crystal; space group; method; remark; ΔE relative to C2/m [meV/atom]
GeO₂; I4₁/amd, tetragonal; SevenNet-l3i5 (machine-learned potential); -; 30.74
SbSe2; Pa-3; DFT (LDA); doubtful: it includes the strain energy of another functional's geometry; 188.5
NbAs2; Pa-3; revTPSS; doubtful: it includes the strain energy of another functional's geometry; 805.7
PbAs; P6₃/mmc, hexagonal; vdW-DF-cx; doubtful: it includes the strain energy of another functional's geometry; 0.87
YZnIn; P6̄m2, hexagonal; vdW-DF3-opt1; doubtful: it includes the strain energy of another functional's geometry; -1.48
NiGe₂; I4/mmm, tetragonal; SevenNet-0 (machine-learned potential); -; 252.5
GaSb2Se; R3m; DFT-HSE06; doubtful: it includes the strain energy of another functional's geometry; 103.1
CaCu₂Sn₂; P4/nmm, tetragonal; SevenNet-0 (machine-learned potential); -; 24.31
Sc₂O₃; R3m, rhombohedral; MACE-MPA-0+D3(BJ) (machine-learned potential); -; 66.21
AlMo; I41/amd; EAM (force field); -; 57.99
Cs₃RhF₆; Fm3̄m, cubic; optB88-vdW; -; 7.79
wurtzite InSb; P6₃mc, hexagonal; RPA@r²SCAN; -; -269.2
PdSi₂; I4/mmm, tetragonal; DFT-HSE06; doubtful: it includes the strain energy of another functional's geometry; 237.8
SiS₂; Pa3̄, cubic; r²SCAN+D3(BJ); -; 292.8
Ti₅Ir; Cmmm, orthorhombic; MS-B86bl; doubtful: it includes the strain energy of another functional's geometry; 16.66
GdO₂; P4₂/mnm, tetragonal; SevenNet-l3i5 (machine-learned potential); -; 355.3